Crystal	Space group	Theory	Width of the hyperbolic region [eV]	Average interband dielectric loss factor ε″ over the 800–2500 nm band
Mg6Rh2Ag	#136	r2SCAN	0.00	38
AuRhTe4	#12	r2SCAN+rVV10	0.00	44